Simulation summary

HSE12 gives Bi2Ge2O7 (C2/m) a calculated band gap of 3.50 eV.
HSE06 gives a neutral Ni-on-P antisite defect in Ba2NiP (R3m) (28-atom supercell) a mean density of states in a window of roughly ±0.4 eV centred on E_F of 0.446 states/eV per atom.
r2SCAN gives Zn substituting for In (site 2 of 4) in In4AlP2As3 (Cm) (1 in 12) a unit cell dimension a of 7.198 Å, a unit-cell parameter b of 4.159 Å, a c-axis length of 17.36 Å, an average nearest-neighbor distance at the 4-coordinate dopant site of 2.446 Å and a relative variation of the volume per atom of -1.800 %.
HSE06 gives GaAl3As2Sb2 (Cm) an E_f of -0.40 eV atom⁻¹.
PBEsol gives the (11-20) surface of Ac2S2Te (P-3m1) (t_film = 7.3 Å) a calculated lowest direct bandgap of 1.577 eV.
r2SCAN predicts that Mn substituting for Cr in Zr2Cr3Si (P63/mmc) (1 in 18) has a mean density of states in a window of roughly ±0.4 eV centred on E_F of 0.841 states/eV per atom.
MVS gives MnFe3N4 (I-42m) a mean density of states in a window of roughly ±0.4 eV centred on E_F of 0.801 states/eV per atom.
SevenNet-0 (machine-learned potential) gives a neutral Al-on-Ni antisite defect in TiRuNiAl (F-43m) (32-atom supercell, elemental reference states) a defect formation energy of 0.37 eV.
r2SCAN gives the (1 0 1) surface of CaNi4Si2 (I4/mcm) (t_film = 10.1 Å) (remark: doubtful: the cells may differ in a second way, such as a distortion that only some of them made, so their differences needn't come from the stated change) a vacuum work function of 3.61 eV.
PBEsol gives a neutral Bi vacancy in AuBi2Sb (R-3m) (28-atom cell) a mean density of states in a window of roughly ±0.4 eV centred on E_F of 0.490 states/eV per atom.
TM predicts that the (1 0 0) surface of CrRu2 (Pnma) (t_film = 7.7 Å) has a vacuum work function of 4.46 eV.
PET-OMAD-S (machine-learned potential) predicts that B5N4P (I-4m2) has a single-crystal elastic constant C44 of 362.3 GPa, a Hill-averaged Poisson ratio of 0.142 and a Vickers hardness H_V from an empirical formula of 42.91 GPa.